r2SCAN gives the (010) facet of Nb$_{2}$CoSi$_{2}$ (niobium cobalt silicide) (C2/m, #12) (d$_{slab}$ = 5.5 Å) a work function of 4.48 eV.
r2SCAN predicts that As replacing Te (site 6 of 7) in Mo$_{3}$VSeTe$_{7}$ (P3m1, #156) (on 1 of 21 sublattice sites) (remark: doubtful: it includes the strain energy of another functional's geometry) has a ΔE$_{sub}$ of 0.82 eV.
OFR2 gives NbSnPtS$_{6}$ (niobium tin platinum sulfide) (P3m1, #156) a DOS within ~0.4 eV of E$_{F}$ of 0.226 states/eV per atom.
PBE0 gives Si$_{3}$Ge (Fmm2, #42) (remark: doubtful: it includes the strain energy of another functional's geometry) a mixing enthalpy (reference states: Si and Ge, both in space group I4/mmm) of 17.96 meV atom⁻¹.